DFT results

DFT-PBEsol gives Co4NbTa (space group R-3m, No. 166) (under uniaxial strain of -2% in the [1-100] direction) a magnetic moment of 0.04 μB/atom.
PBE+U gives CrNi5O8 (space group R-3m, No. 166) a magnetic moment of 0.71 μB/atom.